formula, case, theory, remark, nuclear quadrupole coupling constant C_Q of ¹⁷O [MHz], EFG tensor asymmetry
"InGaZnO₄ (amorphous, quench rate = 270 K/ps)", "O atom (bonded to 2 Ga and 1 Zn; 3.73 Å from the defect) at interstitial H (charge -1; as H on metal; nearest metals Ga at 1.8 Å, Zn at 1.8 Å, Zn at 2.0 Å, Ga at 2.7 Å and In at 3.5 Å)", r²SCAN, such values missed their lab check; a learned potential made the glass; usually not the lowest form at this charge, 5.23, 0.65